Computed values

formula & space group & method & ratio of absorption cross-section to particle volume for a small sphere suspended in water at wavelengths of 400 to 700 nm [μm²/μm³] & ratio of absorption cross-section to particle volume for a small sphere suspended in water at wavelengths of 700 to 1350 nm [μm²/μm³] \\
\hline
Al$_3$ZnPd$_4$ & R-3m & r²SCAN & 39 & 0.94 \\